Simulation summary

At the DD-RSH-CAM level, Nb on Ca's site in CaF2 (space group Fm-3m) shows a nearest-neighbour Nb–F distance, charge state +3 of 1.94 Å, a Nb displacement from the ideal lattice site, charge state +3 of 0.00 Å, a nearest-neighbour Nb–F distance, charge state +2 of 2.04 Å, a Nb displacement from the ideal lattice site, charge state +2 of 0.02 Å, a nearest-neighbour Nb–F distance, charge state +1 of 2.19 Å and a Nb displacement from the ideal lattice site, charge state +1 of 0.00 Å.